{"formula": "zirconium tin boride (Zr3SnB)", "sg": "#63", "xc": "DFT-r2SCAN", "Fermi-level density of states g(EF) in the presence of SOC [per eV per atom]": 0.52}